DFT results

Within LAK, substitutional La on the Hf site in the TiN(001)/m-HfO2(010)/TiN(001) MIM stack, O-rich by 7.5 per nm² (distance to the outermost electrode plane 5.7 Å, interface 1, in HfO2 (monoclinic), coordination 7 O, sheet density 9.4×10¹³ cm⁻²) (remark: one site in one model) is found to have a q at E_F of the electrode of -1 e, a change in the electrode's Bader electron count caused by the defect of -0.33 and a charge state of the La atom by Bader charge partitioning of 2.15 e.
Within hybrid DFT (HSE06), La_Si in an amorphous HfO2/amorphous SiO2 stack between TiN(001) electrodes with 1.7 excess O per nm² (9.6 Å from the electrode's outer plane at interface 2 (with the amorphous SiO2) and 1.2 Å from the boundary between the oxides, in the amorphous SiO2, at a site bonded to 4 O, 8.6×10¹³ per cm²) (remark: one site in one model; the defect moves or rebonds away from this site; the charge is unsure) is found to have a q at E_F of the electrode of -1 e.